When initially bare m-ZrO2(-111) after substitution of 3.0 O/nm² by 2 Br per O removed (1.33 nm² surface cell) is calculated with r2SCAN+rVV10 (remark: from a provisional projection), the average Br–Zr ICOHP of added Br bonded to 2 Zr is -2.66 eV and the mean BO(Br–Zr) by ICOBI, added Br bonded to 2 Zr is 0.48.